Calculated properties

Within r2SCAN+U, BaAg2O4 [I41/a] is found to have a G-modulus of 31 GPa and a tensile modulus of 83 GPa.

inverse trirutile Cr<sub>2</sub>MoO<sub>6</sub> was studied in r2SCAN, where its G-modulus equals 109 GPa and its tensile modulus equals 282 GPa.

tetragonal Cs<sub>3</sub>Pb<sub>2</sub>Br<sub>7</sub> [No. 139] was studied in r2SCAN+rVV10, where its G-modulus equals 7 GPa and its tensile modulus equals 19 GPa.

Within r2SCAN, cubic ordered Hf<sub>0.5</sub>Zr<sub>0.5</sub>Ru [No. 225] is found to have a G-modulus of 99 GPa and a tensile modulus of 256 GPa.

Within r2SCAN, Ag8Al [I4/mmm] is found to have a G-modulus of 29 GPa and a tensile modulus of 80 GPa.

hexagonal Hf<sub>6</sub>NiSb<sub>2</sub> [No. 189] was studied in r2SCAN+rVV10, where its G-modulus equals 81 GPa and its tensile modulus equals 203 GPa.

orthorhombic Cu<sub>3</sub>Se<sub>2</sub>S [No. 63] was studied in r2SCAN, where its G-modulus equals 23 GPa and its tensile modulus equals 64 GPa.

β-molybdenum monoboride was studied in r2SCAN, where its G-modulus equals 207 GPa and its tensile modulus equals 512 GPa. Experimentally, MoB (α, I41/amd) has a Young's modulus of 345 GPa (298 K).

Within r2SCAN+rVV10, tetragonal LaZn<sub>4</sub>Ga<sub>3</sub> [No. 123] is found to have a G-modulus of 46 GPa and a tensile modulus of 116 GPa.

YIrGe [Pnma] was studied in r2SCAN, where its G-modulus equals 72 GPa and its tensile modulus equals 185 GPa.

Within r2SCAN, tetragonal ordered ZnGe<sub>0.5</sub>Si<sub>0.5</sub>As<sub>2</sub> [No. 82] is found to have a G-modulus of 46 GPa and a tensile modulus of 114 GPa.

Within r2SCAN+rVV10, rhombohedral ZnScGaO<sub>4</sub> [No. 160] is found to have a G-modulus of 68 GPa and a tensile modulus of 182 GPa.